Relaxed structures from a DFT study of Al on Si's site next to interstitial C in SiC (P63mc); 4H polytype, on the Si site with 4 C at 1.88 to 1.89 Å

They can include metastable forms, forms that only their symmetry keeps from distorting, and reference structures, such as a clean host or a free molecule. Many lattices were held, and may come from another functional. Learned potentials proposed many of the starting structures, and made any amorphous part.

A supercell with the defect (1 Al, 81 C and 79 Si atoms, charge +3), relaxed in r2SCAN:
161
Lattice="-6.1558 10.6622 0 7.6948 -2.6655 -10.0772 -12.3116 -5.3311 0" pbc="T T T"
Si -4.603 -2.664 -10.074
Si 4.603 -2.674 -10.074
Si 6.151 -0.002 -10.066
Si -0.01 5.31 -10.076
Si -3.062 -5.194 -9.997
Si 1.423 7.914 -10
C -8.41 3.08 -9.287
C -6.162 -5.327 -8.183
C -7.699 -2.661 -8.192
C -1.545 -2.651 -8.19
C 1.536 -2.656 -8.191
C 4.599 -2.665 -8.186
C -4.631 -2.642 -8.189
C -9.242 -0.004 -8.201
C -6.183 0.019 -8.221
C -3.086 0.009 -8.196
C 0 0.002 -8.187
C 3.078 0.001 -8.189
C -7.8 2.729 -8.175
C -4.637 2.684 -8.218
C -1.545 2.664 -8.192
C 1.537 2.656 -8.187
C -6.156 5.341 -8.202
C -3.083 5.331 -8.196
C -0.009 5.323 -8.188
C -3.099 -5.261 -8.14
C -10.839 2.651 -8.143
Si -6.162 -3.542 -7.559
Si -0.002 -3.527 -7.565
Si -7.703 -0.888 -7.566
Si -4.623 -0.869 -7.562
Si -1.541 -0.875 -7.562
Si 1.54 -0.883 -7.563
Si 4.607 -0.889 -7.561
Si -6.112 1.759 -7.572
Si -3.08 1.779 -7.564
Si -0.007 1.775 -7.563
Si 3.078 1.772 -7.564
Si -1.55 4.435 -7.559
Si 1.521 4.422 -7.564
Si -4.616 4.454 -7.56
Si -3.092 7.105 -7.564
Si -4.642 -6.204 -7.533
Si -3.096 -3.487 -7.523
Si -9.391 1.694 -7.487
Si -7.7 4.624 -7.486
Si -0.057 7.086 -7.531
C -7.686 -6.229 -5.654
C -9.227 -3.562 -5.652
C -6.152 -3.548 -5.67
C -10.77 -0.894 -5.664
C -7.696 -0.878 -5.681
C -4.623 -0.875 -5.671
C -1.543 -0.885 -5.661
C 1.545 -0.889 -5.65
C -12.314 1.759 -5.656
C -6.172 1.793 -5.7
C -3.085 1.781 -5.671
C -0.002 1.776 -5.662
C -10.766 4.44 -5.662
C -4.619 4.446 -5.671
C -1.541 4.438 -5.665
C -6.168 7.107 -5.677
C -3.082 7.102 -5.672
C -3.083 -3.535 -5.644
C -9.245 1.775 -5.646
C -7.699 4.455 -5.647
Si -6.139 -5.327 -5.06
Si -7.682 -2.648 -5.067
Si -0.006 -0.002 -5.071
Si 3.096 -0.012 -5.069
Si 1.54 2.663 -5.073
Si -4.627 7.978 -5.067
Si -1.535 7.973 -5.058
Si -1.539 -2.661 -5.032
Si -4.62 -2.65 -5.033
Si -9.23 -0.016 -5.031
Si -6.159 0.008 -5.049
Si -3.082 0.007 -5.041
Si -10.79 2.668 -5.027
Si -7.697 2.67 -5.036
Si -4.617 2.674 -5.047
Si -1.545 2.666 -5.043
Si -9.245 5.349 -5.025
Si -6.14 5.339 -5.031
Si -3.077 5.327 -5.043
Si -0.003 5.315 -5.036
C -7.674 -2.621 -3.189
C -12.294 -0.025 -3.15
C -9.228 -0.005 -3.15
C -6.147 0.018 -3.164
C -3.068 0 -3.152
C -13.816 2.625 -3.188
C -10.766 2.658 -3.152
C -7.694 2.662 -3.161
C -4.615 2.664 -3.161
C -12.263 5.321 -3.19
C -9.218 5.329 -3.151
C -6.156 5.317 -3.154
C -3.072 5.32 -3.154
C -4.644 7.956 -3.188
C -9.185 -5.36 -3.051
C -10.757 -2.672 -3.137
C -4.61 -2.658 -3.149
C 0.006 -0.013 -3.134
C -1.532 2.657 -3.148
C -7.688 7.995 -3.146
Si -10.775 -4.446 -2.762
Si -7.533 -4.351 -2.589
Si -15.387 3.368 -2.59
Si -12.316 -1.787 -2.516
Si -9.209 -1.769 -2.521
Si -3.07 -1.776 -2.518
Si -6.13 -1.747 -2.523
Si -13.833 0.852 -2.526
Si -10.766 0.882 -2.519
Si -7.687 0.891 -2.522
Si -4.608 0.895 -2.525
Si -1.546 0.892 -2.517
Si -12.299 3.546 -2.535
Si -6.153 3.543 -2.522
Si -3.077 3.547 -2.522
Si -9.227 3.552 -2.52
Si -10.738 6.225 -2.521
Si -7.683 6.213 -2.517
Si -4.62 6.183 -2.52
Si -6.153 8.857 -2.52
Al -15.169 5.203 -0.926
C -15.383 3.353 -0.73
C -13.674 6.316 -0.729
C -12.299 -1.801 -0.62
C -9.22 -1.777 -0.626
C -6.136 -1.747 -0.627
C -13.826 0.848 -0.632
C -10.765 0.886 -0.627
C -7.686 0.89 -0.629
C -4.604 0.896 -0.63
C -1.526 0.887 -0.621
C -6.154 3.54 -0.629
C -3.07 3.544 -0.627
C -12.31 3.555 -0.643
C -9.226 3.551 -0.629
C -10.73 6.219 -0.631
C -7.678 6.211 -0.625
C -4.625 6.186 -0.626
C -9.223 8.885 -0.624
C -6.146 8.874 -0.626
C -10.711 -4.48 -0.229
Si -7.659 -2.645 -0.021
Si -9.222 0.022 0
Si -6.144 0.016 -0.003
Si -13.834 2.625 -0.035
Si -10.766 2.668 -0.01
Si -7.691 2.663 -0.003
Si -4.613 2.665 -0.004
Si -12.267 5.34 -0.033
Si -9.215 5.326 -0.005
Si -6.154 5.309 -0.003
Si -3.073 5.318 -0.006
Si -10.764 7.997 -0.007
Si -4.615 7.956 -0.021
